{"compound": "triclinic Y3In3Se2S4", "space_group": "P1, No. 1", "method": "SOGGA", "mean atomic volume [Å³/atom]": 25}
{"compound": "monoclinic TiSn2S2Te2Se2", "space_group": "C2/m, No. 12", "system": "biaxially strained by -2% in the (100) plane", "method": "rev-vdW-DF2", "mean atomic volume [Å³/atom]": 25}